Calculated properties

Formula & Space group & Method & V/N [Å^3/atom] \\
\hline
tetragonal Pb$_3$ZrNb$_2$O$_9$ & P4/mmm, #123 & r2SCAN & 13.7 \\